DFT results

- LaMgPt4Al2 (R-3m): DFT-r2SCAN states at the Fermi level per eV per atom of its element (La 5d) 0.56, states at the Fermi level per eV per atom of its element (La 4f) 0.082, states at the Fermi level per eV per atom of its element (Pt 5d) 0.17, states at the Fermi level per eV per atom of its element (Al 3p) 0.40
- TiTa3Ru4 (Pmmm): DFT-r2SCAN mean Bader basin volume (Ti) 9.2 Å³, mean Bader basin volume (Ta) 13.5 Å³, mean Bader basin volume (Ru) 18.4 Å³
- AgPbICl2 (P21/m): r2SCAN shifted to the HSE06 gap + SOC calculated onset above band gap 0.09 eV, onset of direct absorption at 10 per μm 3.48 eV, direct absorption at 589 nm 0.00 per μm, efficiency of an ideal solar cell 0.5 μm thick by direct absorption 10.8 %
- TiCu3 (Pmmn): DFT-r2SCAN elastic constant (C44) 63.1 GPa, elastic constant (C55) 39.1 GPa, elastic constant (C66) 54.7 GPa